First-principles data

* Zn4SeTe3 (R3m), uniaxially strained by -0.75% along [0001]: GGA-PBE elastic strain energy 0.419 meV atom⁻¹, uniaxial normal stress (compression negative) -0.577 GPa
* antifluorite Li2Te (Fm-3m), -4.5% uniaxial strain along [001]: revPBE+D3 elastic strain energy 5.311 meV atom⁻¹, uniaxial normal stress (compression negative) -1.685 GPa